Simulation summary

- tetragonal ordered Mg$_{0.5}$Cd$_{0.5}$Pd$_{2}$Ga (P4/mmm, tetragonal): DFT-LDA near-Fermi-level density of states (DOS, window half-width ≈ 0.2 eV) 0.399 states/eV per atom
- Cu2HgSiSSe3 (Cm): optB88-vdW+U m$_{h}$* (harmonic average over directions) 0.212 m₀